* monoclinic Ag₂CdGeTe₃Se in Cm, point defect Vac_Ag: HSE (0/1-) acceptor level above the valence band 0.04 eV, (0/1-) acceptor level below the conduction band 0.60 eV